Computed values

Calculations on extra N atom at an interstitial site near the SiO₂/Si₃N₄ interface (amorphous Si₃N₄ side of interface 1, depth 1.3 Å, bound to 1 N and 1 Si in the +1 charge state, 1 N and 2 Si in the -1 state) with TASK (remark: one site in one model; the glass itself may hold the carrier; the same calculation in HSE06 missed its lab check) yield a transition level above valence band of amorphous Si3N4 (+1/0) of 0.16 eV.